DFT results

crystal & space group & system & theory & result \\
\hline
Mg3Zn4O7 (magnesium zinc oxide) & R3m & ordered, space group R3m, 43% unlike pairs & MACE-MPA-0 (machine-learned potential) & relative energy taking the R3m atomic ordering with 29% unlike-species pairs as zero -2.872 meV/atom \\
Mg2ZnO3 (magnesium zinc oxide) & P-3m1 & -1% axial strain in the [0001] direction & GGA-PBE & mean transverse strain ε_trans 0.206 % \\
NbSiC2 & R3m & - & GGA-PBE & volume 12.4 Å3/atom \\
EuPd6Si6 (europium palladium silicide) & Ibam & - & PBE+U & unit cell dimension a 8.081 Å; b-axis lattice constant 8.373 Å; lattice constant c 12.28 Å \\